Simulation summary

initially bare ZrN(100), after adsorbing 14.3 F per nm², 0.84 nm² cell by r²SCAN+rVV10 (remark: a rebuilt layer, which a real surface needn't reach; from a provisional projection; the slab may be too thin) => mean Zr–N back-bond ICOHP on the unmodified surface (bonds that stay intact, surface Zr later lifted and bonded to 6 added F) -3.59 eV, average ICOHP of the intact Zr–N back bonds after modification for a lifted surface Zr atom bonded to 6 added F -1.88 eV
initially clean TiN(100) after adsorption of 16.8 S atoms per nm², surface area of 0.71 nm² per cell by r²SCAN+rVV10 (remark: a rebuilt layer, which a real surface needn't reach; from a provisional projection; the slab may be too thin) => mean Ti–N back-bond ICOHP on the unmodified surface (bonds that stay intact, surface Ti later lifted and bonded to 3 added S) -3.39 eV, average ICOHP of the intact Ti–N back bonds after modification for a lifted surface Ti atom bonded to 3 added S -4.06 eV